Simulation summary

formula  symmetry  method  remark  enthalpy of mixing ΔH<sub>mix</sub> from the Cmmm end members PtCo<sub>5</sub>Al<sub>6</sub> and PtRh<sub>5</sub>Al<sub>6</sub> [meV atom⁻¹]
PtCoRh<sub>4</sub>Al<sub>6</sub>  Amm2, orthorhombic  HISS  doubtful: it includes the strain energy of another functional's geometry  46.73